- ScAu<sub>6</sub>Zn<sub>5</sub> [Cmmm]: r²SCAN V/N 16 Å³ per atom
- CrTa<sub>2</sub>F<sub>12</sub> [P-1]: r²SCAN+U+rVV10 B/G 1.72, longitudinal wave speed c<sub>L</sub> 2.75 km/s, speed of sound (transverse waves) 1.57 km/s, mean sound velocity v<sub>m</sub> 1.75 km/s, Debye temperature 218 K, minimum lattice thermal conductivity 0.58 W/mK